Computed values

Li substituting for Mg (12-fold site) in Mg8YAg4 [C2/m] (1 in 16) was studied in HSE06 (remark: doubtful: it includes the strain energy of another functional's geometry), where its energy of substitution equals 0.06 eV.